Calculated properties

According to DFT-PBEsol, orthorhombic Nb1 Ti5 Zn6 [Immm] has a volume of 15 Å³ per atom.
At the PET-OMat-S (machine-learned potential) level, triclinic Ga2 Se1 Te3 Zn1 [P1] shows a volume of 30 Å³ per atom.
At the DFT-r2SCAN level, YRu2 [P63/mmc] shows a volume of 18 Å³ per atom.
At the HSE06+D3 level, SiGe3S4 [C2] shows a volume of 26 Å³ per atom.